First-principles data

- BaAgSb2 (P4/nmm): r2SCAN net magnetization 0.0 μB/atom
- PtRaF6 (R-3m, no. 166): r2SCAN+rVV10 net magnetization 0.0 μB/atom
- Co5Se4I2 (P-4m2, no. 115): r2SCAN+rVV10 net magnetization 0.0 μB/atom
- beta-Al2SrO4 (P6_322, no. 182): r2SCAN+U net magnetization 0.0 μB/atom
- Ni3Ba2O8 (R-3m, no. 166): r2SCAN+U net magnetization 0.0 μB/atom
- Ir4Ni (Immm, no. 71): r2SCAN (remark: the magnetic order is undecided) net magnetization 0.0 μB/atom
- Be2Sr2SbAs3 (Cm, no. 8): r2SCAN net magnetization 0.0 μB/atom
- ScKP2S7 (C2, no. 5): HSEsol net magnetization 0.0 μB/atom
- HgSrTe2 (C2/m, no. 12): r2SCAN+rVV10 net magnetization 0.0 μB/atom
- Y2ScGe2 (Immm): r2SCAN net magnetization 0.0 μB/atom
- Rh3La4 (I-43d, no. 220): r2SCAN net magnetization 0.0 μB/atom
- ThPt3Mn4O12 (Im-3, no. 204): r2SCAN net magnetization 0.7 μB/atom
- RbCuF4 (Cmcm): r2SCAN net magnetization 0.0 μB/atom
- KLaNiO3 (P4/mmm): r2SCAN+U (remark: the magnetic order is undecided) net magnetization 0.0 μB/atom
- Ba5Te3I4 (C2/m, no. 12): r2SCAN net magnetization 0.0 μB/atom
- ZnCdGeS4 (I-4, no. 82): HSE06 net magnetization 0.0 μB/atom
- Li7Sn (Im-3m): PBE net magnetization 0.0 μB/atom
- Fe7Ge (Fm-3m, no. 225): r2SCAN net magnetization 2.4 μB/atom
- YLi3I6 (C2, no. 5): r2SCAN net magnetization 0.0 μB/atom
- Pd2VLi (I4/mmm, no. 139): r2SCAN net magnetization 0.0 μB/atom
- MnV2O6 (P42/mnm): r2SCAN+U net magnetization 0.6 μB/atom
- NiK3SiO5 (P1, no. 1): r2SCAN+U (remark: the magnetic order is undecided) net magnetization 0.1 μB/atom
- RhFeMn4 (P4/mmm, no. 123): r2SCAN (remark: the magnetic order is undecided) net magnetization 0.4 μB/atom
- IrZrSi (Pnma, no. 62): r2SCAN net magnetization 0.0 μB/atom